{"compound": "surface reaction CH2CHC(O)CHC_ads → CHCHC(O)CHC_ads + H_ads on single-crystal Ru(0001)", "method": "r2SCAN+rVV10//rev-vdW-DF2", "remark": "the same calculation in rev-vdW-DF2 missed its lab check", "activation energy (Ea) relative to the adsorbed reactant state [eV]": 0.43}
{"compound": "formation of Mo* and Cl* from MoCl* on the Mo(110) surface with B preadsorbed at an areal density of 23.2 nm⁻²", "system": "slab area 1.12 × 10⁻¹⁴ cm² per cell", "method": "RPBE//rev-vdW-DF2", "activation energy (Ea) relative to the adsorbed reactant state [eV]": 2.11, "reverse barrier referenced to the products adsorbed separately [eV]": 0.52, "transition-state destabilization relative to the clean surface, both energies referenced to the gas (positive = less stable) [eV]": -0.59}